Calculated properties

Q: What does PBEsol+DMFT give for trigonal SrMnSO₆ (No. 149)?
A: The largest long-lived d-shell local moment in the paramagnetic state is 2.963 μ_B and the largest unscreened (instantaneous) d-shell local moment is 3.165 μ_B.